Computed values

DFT-HSE06 gives monoclinic INaO6Sr2 in #14 a calculated least direct gap of 4.84 eV.
r2SCAN+rVV10 gives NaSbO2 in C2/c a calculated least direct gap of 1.67 eV.
DFT-HSE06 predicts that orthorhombic Br3CsSn in #62 has a calculated least direct gap of 2.76 eV.
DFT-PBE gives monoclinic AlCrLi2S4 in #10 a calculated least direct gap of 1.74 eV.